{"compound": "tantalum pentoxide", "space_group": "Cmmm", "system": "(001) in-plane biaxial strain of +0.8%", "method": "PBEsol", "remark": "doubtful", "mean electron mass [electron masses]": 0.38}